DFT results

[DD-PBE0 on HSE06 geometries] α-alumina [R-3c, no. 167], Tc atom occupying an Al lattice site, charge 0, spin 1, about C1 symmetry, nucleus: Tc with 6 O at 2.00 to 2.06 Å, part of the defect and with the most spin (remark: not checked against measurements): ⁹⁹Tc nuclear quadrupole coupling constant (NQCC), eQV_zz/h = -57.2 MHz
[PBEsol on HSE06 geometries] 4H-SiC [P63mc], Tc on Si's site, 4H polytype, charge +1, spin 1, on the quasi-cubic site of Si, about C3v symmetry, nucleus: Tc with 4 C at 1.97 to 1.99 Å, part of the defect and with the most spin (remark: not checked against measurements): ⁹⁹Tc nuclear quadrupole coupling constant (NQCC), eQV_zz/h = -7.53 MHz